Calculated properties

At the r2SCAN meta-GGA level, tetragonal Fe4Rh5Au (P4/mmm, No. 123) shows a colour parameter L* of 82, a CIELAB a* of 0.00, a b* coordinate in CIELAB colour space of -1 and a C*ab of 1.